Computed values

r2SCAN+rVV10 shifted to the HSE06 gap predicts that CuAuGa2Te4 (space group I-4) has a theoretical onset above band gap of 0.04 eV, an onset of direct absorption at 10 per μm of 1.90 eV, a direct absorption at 589 nm of 24 per μm and an efficiency of an ideal solar cell 0.5 μm thick by direct absorption of 28.5 %.
DFT (r2SCAN) predicts that VFePd2 (space group P4/mmm) has a states at the Fermi level of 0.60 per eV per atom.
r2SCAN with spin–orbit coupling predicts that InZrF5 (space group P2_1/c) has a r2SCAN gap with the coupling of 3.59 eV.
r2SCAN+rVV10 predicts that Sr2IBr3 (space group R-3m) has a mean electron effective mass of 0.56 m_e.
r2SCAN+rVV10 predicts that La6GeSi2Br3 (space group C2/m) has a plasma frequency of 3.32 eV, a rms Fermi velocity of 5.29 ×10⁵ m/s, a resistivity times mean free path of 24.6 ×10⁻¹⁶ Ω m², a lowest plasma frequency of 2.81 eV, a highest plasma frequency of 3.64 eV and a resistivity times mean free path along best axis of 21.2 ×10⁻¹⁶ Ω m².
r2SCAN+rVV10 gives C11H13N3O8 (space group P-1) an electrons per atom (filled shells, N 2p) of 3.6 and a band centre from the valence band top (filled shells, N 2p) of -4.44 eV.
DFT (r2SCAN) predicts that Y3NiGa3Sn2 (space group P-62m) has a resistivity times mean free path along worst axis of 20.4 ×10⁻¹⁶ Ω m².
DFT (r2SCAN) predicts that La2Au4Al3 (space group Cmce) has a nearest neighbours (Au–Al) of 2.62 Å and a nearest neighbours (La–Au) of 3.13 Å.
r2SCAN+U predicts that YMoO4 (space group C2/c) has a bulk modulus of 163 GPa.
r2SCAN+rVV10 gives Ba4As2Cl (space group R-3m) a field gradient Vzz (As) of 2.83 ×10²¹ V/m², a field gradient's asymmetry (As) of 0.00, a quadrupole coupling size (As) of 21.3 MHz, a highest NQR line (As) of 10.6 MHz, a field gradient Vzz (Cl) of -1.74 ×10²¹ V/m² and a field gradient's asymmetry (Cl) of 0.00.
hybrid DFT (HSE06) gives Ra3AlO5 (space group I4/mcm) a theoretical band gap of 0.00 eV.
DFT (r2SCAN) predicts that CaScPd2 (space group P4/mmm) has a bulk modulus of 79 GPa.
r2SCAN+rVV10 predicts that Ge2S5 (space group P-1) has a hole mass (at 17° from [101]) of 6.2 m_e, a hole mass (at 11° from [11−1]) of 21 m_e and a hole mass (at 15° from [1−10]) of 36 m_e.
DFT (r2SCAN) predicts that Hf6Rh5Ir (space group Immm) has an electrons per atom (filled shells, Hf 5d) of 2.9, a band centre from the Fermi level (filled shells, Hf 5d) of -3.37 eV, an electrons per atom (filled shells, Rh 4d) of 8.3, a band centre from the Fermi level (filled shells, Rh 4d) of -3.39 eV, an electrons per atom (filled shells, Ir 5d) of 7.9 and a band centre from the Fermi level (filled shells, Ir 5d) of -3.82 eV.
DFT (r2SCAN) predicts that La2Ti3O9 (space group P-1) has a bulk over shear modulus of 3.36, a longitudinal sound speed of 6.02 km/s, a transverse sound speed of 2.78 km/s, a mean sound speed of 3.13 km/s, a Debye temperature of 394 K and a minimum lattice thermal conductivity of 1.2 W/(m K).
DFT (r2SCAN) gives Cs3BiV2O8 (space group P-3m1) a bulk over shear modulus of 2.47, a longitudinal sound speed of 3.77 km/s, a transverse sound speed of 1.93 km/s, a mean sound speed of 2.17 km/s, a Debye temperature of 239 K and a minimum lattice thermal conductivity of 0.58 W/(m K).